First-principles data

formula, space group, system, theory, remark, result
Ni2CoB(110), "Cmcm, orthorhombic", 10.3 Å thick film, DFT (PBEsol), -, average DOS within approximately ±0.2 eV of the Fermi level 1.061 states/eV per atom; spin polarization ratio near the Fermi energy -54.98 %; maximum local spin moment 1.606 μB
TaW4Mo, P21/m, "Sc substituting for Ta, 1 in 4", rev-vdW-DF2, doubtful: it includes the strain energy of another functional's geometry, energy of substitution 0.81 eV